When the gas-phase DEA reaction CuH2 + e⁻ → CuH⁻ + H is calculated with B2GP-PLYP-D3(BJ)//ωB97X-D3(BJ) (remark: not checked against measurements; the double hybrid and the other functionals disagree), the thermodynamic threshold (T = 0 K) is 0.23 eV.
When a shorted capacitor of polar (Pca21) Hf0.5Zr0.5O2 (001) between Ti-ended TiN(111) electrodes (8 cation planes thick, ordered alloy, rock-salt TiN strained to fit the film, abrupt single-domain model, polarization counted from cubic fluorite, with 1/2 O added for each outermost cation at its top interface, polarized toward the top interface) is calculated with spin-polarized r2SCAN+rVV10 on geometries relaxed without spin (remark: not checked against measurements; the reference film became distorted at an interface; includes any change in the interface's reconstruction), the energy of the oxidized interface relative to the stoichiometric one (uncorrected, referenced to O2 at 0 K) is -5.45 eV per O added.
We ran HSE06 at r2SCAN's lattice on a complex of a H interstitial defect and an O self-interstitial in corundum (Al2O3) (charge -1, C1 symmetry, local vibrational mode: the 3rd highest of 5, shared by the defect's O and H) and found that its harmonic mode frequency ω (80-site supercell, Brillouin zone sampled at one point) is 1076 cm^-1.
We ran r2SCAN ΔSCF on r2SCAN+rVV10 geometries on a C atom (bonded to 3 H and N; one of 2 alike) of intact adsorbed HNMe2 on bare β-Si3N4(0001) (coverage 0.67 per nm²) (remark: its lab check passed, but had no case like this; the surface is metastable, as it has a lower form) and found that its C 1s core-electron binding energy (CEBE) from the adsorbate-free substrate's vacuum level on a scale anchored to one measured line is 291.71 eV.
When a surface Hf atom (bonded to 6 O, and to N of the adsorbate; 1.8 Å below the adsorbate-free surface's top heavy atom; one of 2 alike) beside the adsorbed product of the step O-H* + HfCp(NMe2)3 → O-Hf(C5H5)(NMe2)2* + HNMe2 on hydroxylated (-111) face of monoclinic-phase HfO2 bearing 2.3 terminal and 2.3 bridging OH groups per square nanometer (adsorbed at a surface density of 0.76 × 10¹⁴ per cm²) is calculated with r2SCAN ΔSCF on r2SCAN+rVV10 geometries (remark: its lab check passed, but had no case like this; its calibration, in a metal, may not carry over; the product may have lower forms; less sure for a transition metal in a compound), the Hf 4f7/2 core-electron binding energy (CEBE) from the adsorbate-free substrate's vacuum level on a scale anchored to one measured line is 21.33 eV.
When an O atom (bonded to 2 Ga and 2 Zn; 3.90 Å from the defect) at an O vacancy holding one H (charge -1; as H on metal; the missing O was bonded to 2 Ga and 1 Zn; nearest metals Zn at 1.6 Å, Ga at 1.8 Å, Ga at 1.9 Å, Zn at 3.2 Å and In at 3.3 Å) in amorphous InGaZnO4 is calculated with LAK on r2SCAN geometries (remark: such values missed their lab check; a learned potential made the glass; it may ionize in a larger cell; metals trap two of the electrons, and in HSE06 such forms are almost never as stable as charge +1), the electric quadrupole coupling constant C_Q of the O-17 nucleus is -1.50 MHz.
When F on O's site in amorphous In-Ga oxide (In:Ga = 1:2) (at an O site originally bonded to Ga at 1.87 Å, Ga at 1.88 Å, Ga at 2.04 Å) is calculated with hybrid DFT (HSE06) (remark: a learned potential made the glass; not checked against measurements; one site in one model), the reaction energy Er for occupying the vacant O site from ½F2 (charge state going from 0 to +1, electron chemical potential at the CBM, negative if downhill) is -4.47 eV and the reaction energy Er for occupying the vacant O site from ½F2 (charge state going from +2 to +1, electron chemical potential at the CBM, negative if downhill) is -4.19 eV.
When wurtzite GaN co-doped with Mg (16.7% of cation sites) and Hf (16.7% of cation sites) (0 GPa, Ga32Mg8Hf8N48 quasirandom supercell, single configuration) is calculated with DFT (PBEsol) (remark: not checked against measurements), the open-circuit LA velocity along c, vL^D is 6.37 km/s.
When the Si–Si bond-breaking reaction in H2O solution between the F⁻ anion and an edge SiH2-Si unit of the H-saturated Si10 cage representing a silicon (100) facet (adduct-free direct pathway, 1 M etchant, 3 added explicit waters) is calculated with ωB97M-V/SMD//B3LYP-D4 (remark: this method missed its lab check; the change with temperature is unreliable), the Gibbs energy of activation at 80 °C taken as the largest increase from the reactants or any preceding minimum is 105.7 kJ/mol and the log10 of the reaction rate per bond in 1/s from the Eyring equation at 80 °C with 1 M etchant is -2.8.
When an ordered monolayer of the phosphonic acid C6H6F9O3P (R-PO(OH)2 → RPO3H* + ½ H2, R = 1H,1H,2H,2H-perfluorohexyl) on clean tungsten (110) surface (surface density 3.54 molecules per nm², 1 in each cell) is calculated with optB88-vdW on rev-vdW-DF2 geometries (remark: not checked against measurements), the energy of reaction per attached molecule starting from the unfunctionalised substrate and the gas (negative if downhill) is -3.28 eV.
We ran DFT (PBEsol) on a Mo dopant on a B site in zinc-blende BAs (net charge -1 e) (remark: from a small supercell, whose images affect the defect strongly) and found that its direction-independent on-site spring constant k of molybdenum is 25.6 eV/Å².
We ran DFT (r2SCAN) on Ni-site Rh in amorphous Ni55W45 (averaged over the different sites) (remark: not checked against measurements; a learned potential made the glass; sites were chosen for an easy hop of the host's atom) and found that its binding energy of the solute–V_Ni pair at neighbouring sites (positive = bound) is 0.07 eV.
We ran PBEsol + Landauer transport on the Σ37 (610)[001] symmetric tilt grain boundary in bcc Mo (remark: the same calculation in r2SCAN missed its lab check) and found that its specific resistance (resistance × area) is 0.488 fΩ m², its mean electron reflectance is 38.3 % and its specific Landauer conductance (per unit area) is 0.7855 ×10¹⁵ S/m².
When W-site B in amorphous W2N (averaged over the different sites) is calculated with RPBE on r2SCAN geometries (remark: not checked against measurements; a learned potential made the glass), the formation energy of the substitutional atom, bulk B and W references is 0.28 eV.
When HfI2 adsorbed on Hf/N-terminated HfN(100) is calculated with optB88-vdW//rev-vdW-DF2 (remark: the same calculation in rev-vdW-DF2 missed its lab check), the E_form (ref. Hf(s), HI(g), H2(g)) is -4.41 eV.
We ran r2SCAN+rVV10 on a Sn dopant on a Mo site in rhombohedral MoS2 and found that its shortest Sn–S separation, defect charge 0 is 2.51 Å, its Sn off-site displacement, q = 0 is 0.01 Å, its shortest Sn–S separation, defect charge -1 is 2.51 Å, its Sn off-site displacement, q = -1 is 0.01 Å, its shortest Sn–S separation, defect charge -2 is 2.51 Å and its Sn off-site displacement, q = -2 is 0.02 Å.
We ran DFT (PBEsol) on antipolar Pbca-HfO2 with 3.12% of the host cations replaced by scandium and 3.12% by tantalum (0 GPa, Hf30ScTaO64 quasirandom supercell, single configuration) (remark: not checked against measurements) and found that its shortest pseudocubic lattice parameter is 4.985 Å, its intermediate edge length of the pseudocubic cell is 5.042 Å and its longest pseudocubic lattice constant is 5.213 Å.
We ran ωB97M-V//ωB97X-D3(BJ) on gaseous As(NMe2) (name: (dimethylamido)arsenic) (remark: not checked against measurements) and found that its vertical detachment energy of the anion is 0.88 eV.
We ran DFT (r2SCAN) on Ag_i in amorphous Ta4N5 (initially placed in the largest voids and relaxed, averaged over sites) (remark: this method missed its lab check; a learned potential made the glass; the glass settled further at some sites; some hops end in hardly any well; single hops understate the barrier to diffusion) and found that its lowest barrier for a single hop is 2.26 eV and its transition-state solution energy for the easiest hop, relative to bulk silver is 3.56 eV.
When an O atom (in H3O3Si; bonded to H and O; accepting an H bond from O, donating an H bond to O) of the adsorbed product of the step O-SiH3* + O3 → O-SiH2(OOOH)* (earlier: SiH3(NiPr2) binds at O-H and loses NiPr2 as HNiPr2) on α-cristobalite SiO2 (101) with silanol number αOH = 4.9 nm⁻² (single silanols) (adsorbed at a surface density of 0.61 × 10¹⁴ per cm²) is calculated with r2SCAN ΔSCF on r2SCAN+rVV10 geometries (remark: its lab check passed, but had no case like this; the product may have lower forms), the initial-state part of BE(O 1s) − BE(substrate O 1s) is 1.70 eV.
We ran DFT (PBEsol) on S occupying Ru sites at a symmetric tilt boundary in CsCl-type RuAl (Σ = 5, boundary plane (210), tilt axis [001]) (solute coverage 0.84 atoms/nm²) (remark: not checked against measurements) and found that its E_seg (best site, relative to the matching site in bulk RuAl, negative if bound) is -2.08 eV.
When AlN (wurtzite), Lu content 8.33% of cation sites (ε = -2% (biaxial), (0001) film, Al44Lu4N48 SQS supercell, collective wurtzite-to-wurtzite inversion via the layered-hexagonal geometry) is calculated with DFT (PBEsol) (remark: not checked against measurements), the polarization reversal barrier is 525.4 meV per formula unit, the relative energy of the reversed state (initial state = 0, dopants not redistributed) is 0.2 meV per formula unit and the half the switched polarization along c is 137.6 μC/cm².
When CH3CH(CH3)O ligand detachment from Ti(CH3CH(CH3)O)(NH2)* to give Ti(NH2)* and CH3CH(CH3)O* on the N/Ti termination of TiN(100) is calculated with optB88-vdW//rev-vdW-DF2 (remark: this method puts whole depositions too far uphill), the reaction energy for separately adsorbed reactants and products is 1.79 eV.
When gaseous As(O)H⁺ (doublet, rearranged, cation of: hydridooxoarsenic) is calculated with ωB97X-D3(BJ), the E_ZPE is 0.335 eV.